Cu (space group Fm-3m), solute Mn on the (111) surface, unreconstructed, with the A step (close-packed, with a square microfacet), on the vicinal (557) surface with terraces 12.4 Å wide, one Mn per 7.6 Å of step, with Mn as an adatom on the terrace, in an fcc hollow / r2SCAN+rVV10 on rescaled PBEsol geometries / magnetic moment on the Mn atom: 4.4 Bohr magnetons